Computed values

We ran DFT-r2SCAN on a neutral hydrogen interstitial defect in tetragonal BiIn (I4/m, tetragonal) (24-atom supercell) and found that its maximum host-atom displacement is 0.261 Å. When a neutral oxygen interstitial defect in tetragonal Ga9ZrSc2 (P4/mmm, tetragonal) (24-atom supercell) is calculated with DFT-r2SCAN, the maximum host-atom displacement is 0.352 Å.